DFT results

Within PBEsol, neutral H_i in alpha-cristobalite SiO2 (P4_12_12) (24-atom cell) is found to have a total magnetization of the cell of 1 μ_B and a maximum local spin moment of 0.365 μ_B.
Within r2SCAN, neutral V_O (site 2 of 3) in Ruddlesden–Popper Ba3Zr2O7 (24-atom cell) is found to have a total magnetization of the cell of 0.000 μ_B and a maximum local spin moment of 0.000 μ_B.
Fe_Ga (site 2 of 2) in Al2 As3 Ga3 P2 (Imm2) (16.7% Fe) was studied in PBEsol (remark: doubtful: the moment doesn't fit the electron count, so bands are partly filled on this k-mesh), where its total magnetization of the cell equals 3.906 μ_B and its maximum local spin moment equals 2.890 μ_B.
Sn substituting for Fe (site 1 of 2) in BiFe2AlO6 (R3) (1 in 8) was studied in optB88-vdW (remark: doubtful: the moment doesn't fit the electron count, so bands are partly filled on this k-mesh), where its total magnetization of the cell equals 4.899 μ_B and its maximum local spin moment equals 3.729 μ_B.
Neutral V_N (next to 3 Si) in Ge3 N8 Si3 (P-6) (28-atom cell) was studied in PBEsol+D3(BJ), where its total magnetization of the cell equals 0.994 μ_B and its maximum local spin moment equals 0.196 μ_B.
Ag substituting for Mg (next to 4 S) in Mg6S4TeSe (P3) (5.56% Ag) was studied in PBEsol (remark: doubtful: the moment doesn't fit the electron count, so bands are partly filled on this k-mesh), where its total magnetization of the cell equals 0.890 μ_B and its maximum local spin moment equals 0.140 μ_B.
Si substituting for Sb (next to 6 Se) in a sheet of Sb2Se2Te (under -1.6% of biaxial strain in its plane, 12.5% Si) was studied in LDA (remark: doubtful), where its total magnetization of the cell equals 0.332 μ_B and its maximum local spin moment equals 0.048 μ_B.
Within PBE+D3(BJ), Ba_Cs in Ag1 Cs1 F6 Ga1 K1 (F-43m) (1 in 4) (remark: doubtful: a missing or small moment may come from starting with too little spin, or none) is found to have a total magnetization of the cell of 0.000 μ_B and a maximum local spin moment of 0.000 μ_B.
Within PBE, F_O (site 8 of 8) in O8 S2 V1 (R3) (1 in 24) is found to have a total magnetization of the cell of 4 μ_B and a maximum local spin moment of 1.204 μ_B.
Within r2SCAN, Se_N (site 3 of 4) in Ge1 N4 Si2 (P2_1/m) (1 in 16) is found to have a total magnetization of the cell of 1 μ_B and a maximum local spin moment of 0.273 μ_B.
Within r2SCAN, neutral V_Ga in Al2 Ga1 In1 N4 (I-4) (40-atom cell) is found to have a total magnetization of the cell of 3 μ_B and a maximum local spin moment of 0.475 μ_B.
A neutral Cd vacancy (site 2 of 2) in Cd2HgZn2S5 (R3m) (30-atom cell) was studied in r²SCAN+rVV10 (remark: doubtful: the moment doesn't fit the electron count, so bands are partly filled on this k-mesh), where its total magnetization of the cell equals 1 μ_B and its maximum local spin moment equals 0.200 μ_B.
Cl substituting for O (site 12 of 12) in Sb2WO6 (P-1) (1 in 24) was studied in PBEsol (remark: doubtful), where its total magnetization of the cell equals 0.107 μ_B and its maximum local spin moment equals 0.027 μ_B.
Within HSE06, S substituting for Sb (next to 4 Al) in InAl2Sb2As (P3m1) (1 in 8) (remark: doubtful) is found to have a total magnetization of the cell of 0.000 μ_B and a maximum local spin moment of 0.000 μ_B.
Na_Mg in Co1 Mg2 O4 (Fd-3m) (1 in 8) was studied in PBE (remark: doubtful), where its total magnetization of the cell equals 0.004 μ_B and its maximum local spin moment equals 2.964 μ_B.
Neutral V_Na in thenardite (Na2SO4) (42-atom cell) was studied in r2SCAN, where its total magnetization of the cell equals 1 μ_B and its maximum local spin moment equals 0.072 μ_B.
Within revTPSS, N_O (site 2 of 2) in Al3 O6 Sc1 (R3) (16.7% N) is found to have a total magnetization of the cell of 1 μ_B and a maximum local spin moment of 0.521 μ_B.
Cl_S (site 3 of 3) in Mo4 S3 Te5 (Cm) (1 in 6) was studied in LDA (remark: doubtful), where its total magnetization of the cell equals 0.000 μ_B and its maximum local spin moment equals 0.000 μ_B.
Sr substituting for Lu in LuH3O3 (P63) (1 in 4) was studied in r2SCAN, where its total magnetization of the cell equals 0.960 μ_B and its maximum local spin moment equals 0.083 μ_B.
Bi_Cd in Cd1 S3 Se1 Zn3 (R3m) (1 in 4) was studied in r²SCAN+rVV10, where its total magnetization of the cell equals 1 μ_B and its maximum local spin moment equals 0.403 μ_B.
Neutral V_C (site 1 of 8) in C2 Si1 Ti1 (P3m1) (48-atom cell) was studied in PBE (remark: doubtful: the moment doesn't fit the electron count, so bands are partly filled on this k-mesh), where its total magnetization of the cell equals 1.84 μ_B and its maximum local spin moment equals 0.156 μ_B.
A neutral Ge vacancy (6-fold site) in SnGe2N4 (Imma) (28-atom cell) was studied in LDA, where its total magnetization of the cell equals 0.000 μ_B and its maximum local spin moment equals 0.000 μ_B.
Within PBEsol, a neutral N vacancy (next to 1 In and 5 Sc) in Sc3InN4 (Cmmm) (32-atom cell) (remark: doubtful) is found to have a total magnetization of the cell of 0.327 μ_B and a maximum local spin moment of 0.050 μ_B.
Within r2SCAN, In_Sn (site 2 of 2) in Hg1 P6 Sn3 Zn2 (P-4m2) (1 in 6) (remark: doubtful) is found to have a total magnetization of the cell of 0.009 μ_B and a maximum local spin moment of 0.001 μ_B.
Within PBEsol, Sb substituting for Se in a sheet of In2SeS (under -1.2% of biaxial strain in its plane, 11.1% Sb) (remark: doubtful) is found to have a total magnetization of the cell of 0.992 μ_B and a maximum local spin moment of 0.204 μ_B.
Within PBEsol, Fe_Ru in Heusler TiAlRu2 (Fm-3m) (1 in 16) is found to have a total magnetization of the cell of 2.518 μ_B and a maximum local spin moment of 1.699 μ_B.
Within r2SCAN, B_C in C2 Na2 Pd1 (P-3m1) (1 in 12) (remark: doubtful) is found to have a total magnetization of the cell of 0.999 μ_B and a maximum local spin moment of 0.270 μ_B.
Neutral Li_Ge in B1 Ge1 Li1 O4 (I-4) (35-atom cell) was studied in mBJ, where its total magnetization of the cell equals 3 μ_B and its maximum local spin moment equals 0.600 μ_B.
Within PBE, P_S (site 3 of 3) in Hf1 S3 Se3 Zr1 (Pm) (1 in 12) (remark: doubtful: the moment doesn't fit the electron count, so bands are partly filled on this k-mesh) is found to have a total magnetization of the cell of 0.618 μ_B and a maximum local spin moment of 0.232 μ_B.
Cu_Mg in Cd3 Mg1 S4 (R3m) (1 in 4) was studied in PBEsol (remark: doubtful: the moment doesn't fit the electron count, so bands are partly filled on this k-mesh), where its total magnetization of the cell equals 0.900 μ_B and its maximum local spin moment equals 0.306 μ_B.
Neutral H_i in Cd1 O8 W2 Zn1 (P2) (24-atom cell) was studied in PBEsol, where its total magnetization of the cell equals 1 μ_B.
Within LDA+U, Fe substituting for Zn in ZnO (I4/mmm) (under -0.8% of biaxial strain in the (001) plane, 25% Fe) (remark: doubtful: the moment doesn't fit the electron count, so bands are partly filled on this k-mesh) is found to have a total magnetization of the cell of 4.101 μ_B and a maximum local spin moment of 3.680 μ_B.